Calculated properties

| formula | symmetry | case | method | mean distance to the nearest neighbour [Å] | mean distance from the Mo site to its 12 nearest neighbours [Å] |
|---|---|---|---|---|---|
| Mo2WRu4Co | C2/m, #12 | in the Nb2WRu4Co lattice | r²SCAN | 2.711 | 2.737 |